Simulation summary

r2SCAN meta-GGA run on MgIn5Se8 (space group I-4m2), neutral interstitial carbon atom (C(i)), calculated in a cell of 28 atoms finished: density of states N(E) averaged over approximately E_F ± 0.4 eV = 0.098 states/eV per atom